DFT results

compound; space group; case; method; calculated band gap [eV]
NaAgC2; P4/mmm; (110) surface, 7.9 Å film; r2SCAN meta-GGA; 1.95